DFT results

formula; space group; system; theory; remark; result
AlTaO4; No. 13; -; r²SCAN; -; formation energy -3.20 eV atom⁻¹
Ta4AsSe8; R3m; no spin; r2SCAN+D4; -; "theoretical density 6.94 g cm⁻³; density of states at the Fermi level 0.865 per eV per atom"
SnCl2; No. 164; -; HSE06+D3; -; magnetization M 0.00 μB/atom
Ba4Zn5As4O3; No. 20; -; r2SCAN+rVV10; -; "shear modulus of elasticity 36 GPa; Young's modulus 90 GPa"
BaPoO3; No. 62; -; r²SCAN; -; "shear modulus of elasticity 55 GPa; Young's modulus 143 GPa"
Li31CmPO8Cl15; P4mm; -; r²SCAN; -; formation energy -1.96 eV atom⁻¹
TaIr3PtAu; No. 12; -; r²SCAN; -; "theoretical density 20.73 g cm⁻³; formation energy with respect to competing phases 92 meV/atom; cohesive energy E_c 6.83 eV atom⁻¹; density of states at the Fermi level 0.55 per eV per atom"
Zr2TiSi2; P4/mbm; -; r²SCAN; -; volume per atom 17.8 Å³/atom
Pd3Sb; No. 221; -; r²SCAN; -; "shear modulus of elasticity 34 GPa; Young's modulus 96 GPa"
Cr3O5; No. 63; -; r2SCAN+rVV10; -; formation energy -2.33 eV atom⁻¹
Ba3Re2O9; R-3m; -; r²SCAN; -; "shear modulus of elasticity 59 GPa; Young's modulus 151 GPa"
UNi2Zn3; Imm2; (101) surface; RPBE; on the Zn side of (101), nearest to U and Zn; dissociative adsorption barrier of gas-phase N2 (RPBE) 1.19 eV
Ca9Bi2Te6; Cmc21; -; r2SCAN+rVV10; -; "shear modulus of elasticity 21 GPa; Young's modulus 54 GPa"
NbSiBi; No. 129; -; r²SCAN; -; formation energy -0.22 eV atom⁻¹
NaSr4SiS4; No. 117; without spin polarization; r²SCAN; -; formation energy -1.95 eV atom⁻¹
BaYScO4; No. 62; -; r²SCAN; -; formation energy -3.56 eV atom⁻¹